Q: What does r2SCAN give for nitrogen-site fluorine in wurtzite GaN (charge 0, C1 symmetry, local vibrational mode: the only one, in a phonon gap)?
A: The share of the mode's kinetic energy (on the defect's F) is 0.78, the share of the mode's kinetic energy (on a Ga 1.94 Å from the defect's F) is 0.07, the share of the mode's kinetic energy (on a Ga 1.96 Å from the defect's F) is 0.05 and the angle of the motion from the c axis (for the defect's F) is 32 degrees.

Task: estimate the r2SCAN result for a defect pair of silicon on the carbon site and silicon-site magnesium in 4H-SiC (4H polytype, charge +3, Cs symmetry, local vibrational mode: the 2nd highest of 4, mostly of atoms other than the defect's Si, in a phonon gap).
Answer: share of the mode's kinetic energy (on a C 1.97 Å from the defect's Si) 0.35, share of the mode's kinetic energy (on a nearby C) 0.13, share of the mode's kinetic energy (on a C 1.88 Å from the defect's Si) 0.07, share of the mode's kinetic energy (on a C 1.82 Å from the defect's Si) 0.07, share of the mode's kinetic energy (on a Si 2.44 Å from the defect's Si, the higher in share of 2 such) 0.05 and share of the mode's kinetic energy (on a C 1.83 Å from the defect's Si) 0.04